Compound & Space group & Theory & Near-Fermi-level density of states (DOS, window half-width ≈ 0.4 eV) [states/eV per atom] & Spin polarization P close to the Fermi level [%] & Largest local magnetic moment (spin contribution) [Bohr magnetons] \\
\hline
Hf3NiCo2 & P-3m1 & r2SCAN meta-GGA & 0.632 & 12.34 & 1.309 \\